First-principles data

1. NaLuBi2O6 (R3): r2SCAN+D3(BJ)-ATM volume per atom 14.5 A^3/atom
2. MnIr8 (I4/mmm): MS-PBEl density of states within about 0.2 eV of the Fermi energy 0.862 states/eV per atom, electron spin polarization in an energy window around EF -0.63 %, largest local spin magnetic moment μ_spin 2.996 μB